DFT results

| Compound | Space group | Theory | Remark | Formation energy from the elements [eV atom⁻¹] |
|---|---|---|---|---|
| BaCa2La | #123 | BLYP | doubtful: it relaxed to a cell whose proportions differ from the given one's by over 8% | 0.04 |
| Pd5Sn | C2/m | HSE06 | - | -0.51 |
| Ir2AuZn4 | Cmmm | HSE06 | doubtful: it includes the strain energy of another functional's geometry | -0.29 |
| CaAgGaAl2 | #107 | r2SCAN | - | -0.39 |